| compound | space group | system | method | remark | atomic volume [Å3/atom] |
|---|---|---|---|---|---|
| Cd₃S₂Te | Cm, no. 8 | chemically ordered, Cm | PBEsol | doubtful: it relaxed to a cell whose proportions differ from the given one's by over 8% | 28 |
| PtTiV₃Zr | R3m, no. 160 | - | HSE06 | - | 16 |